First-principles data

| Formula | System | Functional | Remark | Result |
|---|---|---|---|---|
| Al0.83Sc0.17N (wurtzite), La content 4.17% of cation sites | fully relaxed, single Al38Sc8La2N48 SQS | r²SCAN+rVV10 | this method missed its lab check | ε_∞ perpendicular to c 4.86; electronic dielectric constant along [0001] 4.99 |
| am-InGaZnO4 | Zn atom (bonded to 4 O; 2.78 Å from the defect) at interstitial H (charge -1; as a hydroxyl; nearest metals In at 2.6 Å, Zn at 2.6 Å, Ga at 2.7 Å, In at 2.7 Å and In at 2.7 Å) | r2SCAN | not checked against measurements; a learned potential made the glass; metals trap two of the electrons, and in HSE06 such forms are almost never as stable as charge +1; without the cell's charged background, about 0.2 eV higher per unit of positive charge; with the core hole its sign may differ | Zn 1s BE shift (initial state only) vs. mean Zn BE of the defect-free film -0.35 eV; initial-state contribution to the Zn 1s binding energy shift, referenced to the same atom with no defect present -0.07 eV |